First-principles data

formula & space group & system & method & remark & formation energy [eV per atom] & measured \\
\hline
calcium iron rhodium phosphide (CaFeRhP$_{2}$) & F222 & F222 ordering & PBEsol & doubtful: it relaxed to a cell whose proportions differ from the given one's by over 8% & -0.99 & - \\
Rh$_{2}$AlIn intermetallic & P$\bar{3}$m1 & - & LDA & doubtful: it includes the strain energy of another functional's geometry & -0.72 & - \\
cobalt aluminum selenide (Co$_{3}$Al$_{2}$Se$_{6}$) & R3 & - & r2SCAN & - & -0.59 & - \\
Ir$_{2}$CdGa intermetallic & Fm$\bar{3}$m & - & HSE06 & - & -0.16 & - \\
LaInSe2 & Pm & - & optB88-vdW & - & -1.47 & - \\
rubidium barium cadmium selenide (Rb$_{2}$BaCd$_{2}$Se$_{4}$) & C2/m & - & PET-OMat-S (machine-learned potential) & - & -1.15 & - \\
tungsten cobalt silicide (WCo$_{3}$Si$_{4}$) & R3 & - & HSE06 & - & -0.14 & - \\
LaSrZn$_{2}$Sn$_{2}$ intermetallic & P$\bar{3}$m1 & - & vdW-DF3-opt2 & doubtful: it includes the strain energy of another functional's geometry & -0.64 & - \\
GaInSbAs & Cm & - & PET-OMat-S (machine-learned potential) & - & -0.17 & - \\
yttrium carbide (Y$_{3}$C) & R$\bar{3}$m & - & revTPSS & doubtful: it includes the strain energy of another functional's geometry & -0.25 & - \\
Cd$_{6}$Cs$_{3}$Rb$_{3}$AsP$_{5}$ & P31m & - & r2SCAN+D4 & doubtful: it includes the strain energy of another functional's geometry & -0.43 & - \\
rhenium iron germanide (ReFeGe) & P6$_{3}$/mmc & - & MACE-MPA-0 (machine-learned potential) & - & 0.17 & - \\
WIrNi$_{4}$ intermetallic & F$\bar{4}$3m & - & MACE-MPA-0 (machine-learned potential) & - & -0.10 & - \\
GaAl$_{3}$Zn$_{4}$Rh$_{4}$Ir$_{4}$ & P$\bar{4}$2m & - & r2SCAN & - & -0.71 & - \\
Cs2Sn2O5 & C2/m & - & MACE-MPA-0 (machine-learned potential) & - & -1.66 & - \\
tungsten hafnium carbide (W$_{2}$Hf$_{2}$C$_{3}$) & C2/m & - & RPA@r2SCAN & - & -0.58 & - \\
Zr$_{2}$Al$_{2}$Se$_{3}$S$_{3}$ & Pm & - & HSE06 & - & -1.20 & - \\
CaTiP₂O₈ & C2/m & - & r2SCAN & - & -2.97 & - \\
HgMgSi$_{2}$As$_{4}$ & Ama2 & - & LDA & doubtful: it includes the strain energy of another functional's geometry & -0.07 & - \\
MgAg2F12 & P-4m2 & - & r2SCAN+D3(BJ) & doubtful & -1.27 & - \\
SrGe$_{3}$Te$_{4}$ & Pm & - & MACE-MPA-0 (machine-learned potential) & - & -0.47 & - \\
Hf3Ta2TiN6 & P3m1 & - & PBEsol & - & -1.69 & - \\
Hf$_{2}$Co$_{3}$Zn intermetallic & P$\bar{3}$m1 & - & PBEsol & - & -0.37 & - \\
vanadium oxide (VO) & I$\bar{4}$m2 & - & PBEsol & - & -1.65 & VO (face-centred cubic, NaCl type, Fm-3m): formation enthalpy -432 kJ/mol (298 K) \\